ordered Rb$_{0.5}$K$_{2.5}$As (space group P3m1, trigonal) by r²SCAN -> lattice constant a 5.816 Å, c-axis lattice parameter 10.40 Å